crystal & space group & case & functional & remark & result \\
\hline
Pca2_1 ZrO2 (111) slab in vacuum (5 cation layers) & - & unpassivated film, in-plane lattice biaxially strained by -3%, c is the polar axis, surface names follow its pre-relaxation polarization & r2SCAN+rVV10 & this method missed its lab check; the film left that phase as it relaxed, and what it became depends on the search & change from the bulk in the spacing between cation layers 1 and 2 (counted from the polarization's positive face) -1.5 %; change from the bulk in the spacing between cation layers 2 and 3 (counted from the polarization's positive face) 0.4 %; change from the bulk in the spacing between cation layers 3 and 4 (counted from the polarization's positive face) 0.4 %; change from the bulk in the spacing between cation layers 4 and 5 (counted from the polarization's positive face) -1.5 % \\
quartz (silica) & P3221 & substitutional Zr on the Si site adjacent to an O vacancy, in the q = +2 charge state & r²SCAN & - & Bader charge of O (one atom 2.4 Å from the defect's centre) -1.38 e; Bader charge of O (one atom 2.7 Å from the defect's centre, the lower in value of 2 sorts there) -1.60 e; Bader charge of O (one atom 2.7 Å from the defect's centre, the higher in value of 2 sorts there) -1.40 e; Bader charge of Si (one atom 2.9 Å from the defect's centre) 3.21 e; Bader charge of O (one atom 2.9 Å from the defect's centre) -1.60 e; Bader charge of O (one atom 3.0 Å from the defect's centre) -1.40 e \\
pristine (101) facet of anatase TiO2 & - & etch step *Ti + *OH + HF(g) → *Ti-F + H2O(g) (HF turning OH into H2O; once the site has reacted with 1 HF), lateral cell area of 1.16 nm² & ωB97M-V//r2SCAN+rVV10 & not checked against measurements; a better way to the gas may need less; the barrier may be largely the molecule's release from another site & overall barrier (largest rise from any state to a later one, desorption included) 0.82 eV \\
(111)-oriented polar orthorhombic Hf0.5Zr0.5O2 (space group Pca2_1) between short-circuited (0001)-oriented ruthenium electrodes & - & 6 cation planes thick, ordered alloy, hcp Ru strained to fit the film, abrupt single-domain model, polarization counted from cubic fluorite, with 1/4 O added for each outermost cation at its top interface & PBEsol on r2SCAN+rVV10 geometries & not checked against measurements; such voltages were far off in lab checks, mostly with the wrong sign & built-in voltage (top electron barrier minus bottom, at zero displacement field) 0.02 V \\
a-InGaZnO4 (cooling rate 3 K/ps) & - & Ga atom (bonded to 5 O at 1.87 to 2.09 Å), non-defective cell, melt-quench realization 3 & r2SCAN with semicore states & such values missed their lab check; a learned potential made the glass & quadrupole coupling C_Q of ⁷¹Ga -8.0 MHz \\
cleavage of the In–N bond by HCl in water for the In(OH)2(H2O)-NH2 cluster model of InN & - & 3 extra explicit H2O, [preassociated etchant] = 1 M, via initial coordination of the entering group to the metal & ωB97M-V/C-PCM//B3LYP-D4 & this method missed its lab check; the change with temperature is unreliable; the metal has fewer neighbors than in many solids, so may react far more easily than its film; the metal may hold too few waters; ωB97M-V's barriers on metals are below measured ones & log10 of the Eyring rate per bond in s⁻¹ (80 °C, 1 mol/L of preassociated etchant) 5.6 \\
zircon-type hafnium silicate & - & Hf vacancy adjacent to H at an interstitial site, q = -3, point group C1 & r²SCAN & - & bond length H-O (at the defect) 0.975 Å; distance H···O (to the nearest acceptor that the defect's H faces) 2.188 Å; net spin moment 0 μB \\
reaction cyclo[CH2CH2CH2CHCHCH]* → chd* + H* on Al-terminated RuAl(100) & - & chd: 1,3-cyclohexadiene & RPBE//rev-vdW-DF2 & - & activation barrier from the adsorbed reactant 1.38 eV \\
hafnium oxide & Pca21 & substitutional Ta on the Hf site & r2SCAN with HSE06 band edges & spin-orbit coupling matters here, and is left out; less sure for a partly filled d or f shell; the host's gap may be too narrow; this method missed its lab check & transition level above valence band (+1/0) 4.61 eV; transition level below conduction band (+1/0) 1.47 eV; transition level above valence band (0/-1) 4.95 eV; transition level below conduction band (0/-1) 1.14 eV; transition level above valence band (-1/-3) 5.21 eV; transition level below conduction band (-1/-3) 0.87 eV \\
Y,Ga-codoped m-Hf0.5Zr0.5O2 (P21/c), 6.25% Y and 6.25% Ga per cation site, compensating V_O on 3.12% of O sites & - & zero stress, one Hf14Zr14Y2Ga2O62 special quasirandom structure (SQS) & r2SCAN+rVV10 & - & mean Born effective charge of Y 3.92 e; mean Born effective charge of Hf 5.07 e; mean Born effective charge of Zr 5.21 e; mean Born effective charge of Ga 3.49 e; mean Born effective charge of O -2.56 e \\
SiO on Si-terminated NbSi2(10-12) & - & - & detailed balance with unit sticking on r2SCAN+rVV10//rev-vdW-DF2 & the same calculation in rev-vdW-DF2 missed its lab check on binding energies & log10 of the desorption rate constant in s⁻¹ (200 °C) -15.0; log10 of the desorption rate constant in s⁻¹ (300 °C) -9.5; log10 of the desorption rate constant in s⁻¹ (400 °C) -5.7 \\
AlN(0001) with 0.75 ML NH2 and 0.25 ML NH3 on the top-layer Al atoms & - & band of the rock of NH3 bonded to Al (6 modes per cell), lateral cell size 1.0 nm² & rev-vdW-DF2 & the slab has an unscreened polarization field & harmonic wavenumber (intensity-weighted mean) 885 cm-1 \\
InP (F-43m) with Si on 1.56% of the In sites (3.1×10²⁰ cm⁻³) & - & periodic array of neutral dopants, at the undoped r2SCAN+rVV10 lattice & r²SCAN & the same calculation in HSE06 missed its lab check & change from spin-orbit coupling in the optical effective mass (undoped host with as many electrons in rigid bands) 0.0 % \\
Ti vacancy in amorphous Ti35Al15N50 & - & averaged over sites & RPBE on r2SCAN geometries & not checked against measurements; a learned potential made the glass; sites were chosen for an easy hop of the host's atom & formation energy (against bulk Ti) 2.64 eV \\
Ga-Zn-O in the amorphous phase (Ga:Zn at. ratio 5:1) & - & O atom (bonded to 2 Ga at 1.77 to 1.79 Å), non-defective cell, melt-quench realization 2 & r²SCAN & such values missed their lab check; a learned potential made the glass & quadrupole coupling C_Q of ¹⁷O -5.08 MHz; field-gradient asymmetry η 0.83 \\
alpha-Ga2O3 & R-3c & - & GGA-PBEsol & - & on-site force constant of Ga (softest direction) 13.8 eV/Å²; on-site force constant of Ga (intermediate direction) 18.0 eV/Å²; on-site force constant of Ga (stiffest direction) 18.0 eV/Å² \\
one nickel atom incorporated on the iridium sublattice of IrAl at 0.3 Å below the Al/Ir-terminated (110) face & - & - & rev-vdW-DF2 & this method missed its lab check on pure metals & substitution energy (Ni taken from ferromagnetic solid Ni, Ir returned to solid Ir) 0.42 eV; segregation energy (from the like site 4.4 Å deep, negative if this site is favored) -0.33 eV \\
HfO2/SiO2 on Si0.75Ge0.25(001) strained to Si & - & Si dangling bond (backed by two Ge and one O) with P in place of the Si (charge 0; 0.3 Å into the Si0.75Ge0.25 from the Si0.75Ge0.25/SiO2 interface at the channel's lower face; nearest its centre are P at 0.0 Å, O at 1.6 Å and Ge at 2.4 Å) in a stack & PBEsol on HSE06 geometries & atoms' shifts narrowly missed their lab check; one small model of the interface; the alloy is an ordered stand-in & initial-state O 1s binding-energy shift caused by the defect (one atom 1.6 Å from the defect's centre) 0.41 eV; initial-state Ge 2p binding-energy shift caused by the defect (mean over 2 atoms 2.4 Å from the defect's centre) 0.12 eV; initial-state Si 2p binding-energy shift caused by the defect (one atom 3.2 Å from the defect's centre) 0.10 eV; initial-state Si 2p binding-energy shift caused by the defect (mean over 2 atoms 3.9 Å from the defect's centre, the lower in value of 2 sorts there) -0.01 eV; initial-state Si 2p binding-energy shift caused by the defect (one atom 3.9 Å from the defect's centre, the higher in value of 2 sorts there) 0.04 eV; initial-state Si 2p binding-energy shift caused by the defect (mean over 2 atoms 4.0 Å from the defect's centre) 0.01 eV \\
NiAl(110) with 1.1 F per nm² on its terrace & - & etch step *Ni + *F → NiF(g) (the Ni is an adatom, and takes F from the terrace), 0.92 nm² cell & r2SCAN+rVV10 & - & Bader charge of the reacting Ni atom at the transition state -0.23 e; Bader charge of the reacting F atom at the transition state -0.90 e \\
titanium aluminide & P4/mmm & γ-line for a rigid shift of 1/6[11-2] on the (111) plane, 2% in-plane biaxial tension (strain) & LDA on r2SCAN geometries & not checked against measurements & unstable stacking fault energy (relaxed only along the normal) 368 mJ/m²; fault energy after the whole slip (relaxed only along the normal) 169 mJ/m² \\
bare Mo(110) surface & - & reaction Mo(PhEt)2 → C16H19Mo* + H* (by C-H scission; Mo(PhEt)2 = bis(ethylbenzene)molybdenum) at a full inhibitor layer of pyridine (bound by pyridine → C5H4N* + ½ H2; 4.6 per nm²), supercell area 1.54 nm², p_gas = 10 Pa & transition-state theory on optB88-vdW//r2SCAN+rVV10 & not checked against measurements; with estimated vibrations & Arrhenius activation energy of the reaction from the adsorbed state (250 °C) 1.76 eV; log10 of the rate constant of the reaction from the adsorbed state in s⁻¹ (250 °C) -4.4; log10 of the reverse rate constant in s⁻¹ (250 °C) 8.0 \\
monoclinic HfO2 of space group P21/c doped with Sc at a 3.12% cation-site fraction and F at a 1.56% anion-site fraction & - & zero stress, one Hf31ScO63F special quasirandom structure (SQS) & HSE & not checked against measurements & shortest edge of the pseudocubic cell 5.129 Å; middle edge of the pseudocubic cell 5.171 Å; longest edge of the pseudocubic cell 5.303 Å \\
MoP & P-6m2 & free-standing 0.48 nm thick (0001) film, 3 atomic layers, both faces Mo-terminated & RPBE on rescaled r2SCAN geometries & not checked against measurements & excess energy over the bulk crystal (0 K, surplus atoms referred to Mo metal) 1.152 eV/atom; excess energy per nominal surface area (0 K, surplus atoms referred to Mo metal) 3.02 J/m² \\
Zn/Zn(1 ML)/Cu(100) with the overlayer pseudomorphic, single adatom & - & - & transition-state theory on RPBE with r2SCAN+rVV10's prefactor & not checked against measurements; the added element's arrangement is assumed & rate per path of hopping in the easiest direction (25 °C) 7.6e+10 s⁻¹; rate per path of hopping in the easiest direction (100 °C) 1.7e+11 s⁻¹ \\